Formula; Case; Theory; Remark; Result
cyclo[C(CH₂CH₃)CH₂CH₂CH₂CH₂CH₂]* → cyclo[C(CH₂CH₃)CH₂CH₂CH₂CH₂CH]* + H* on Ru(101̄1); -; rev-vdW-DF2; not checked against measurements; reaction energy with each species adsorbed separately -0.70 eV
clean molybdenum (110) surface; "reaction Mo(CO)6 → Mo(CO)5* + CO* at a full inhibitor layer of butanoic acid (bound by nPrCOOH → C4H7O* + O* + ½ H2; 3.9 per nm²), less one molecule per cell,, lateral cell area: 1.54 nm²"; r2SCAN+rVV10; not checked against measurements; reaction energy to the adsorbed products, relative to the separated reactants -1.44 eV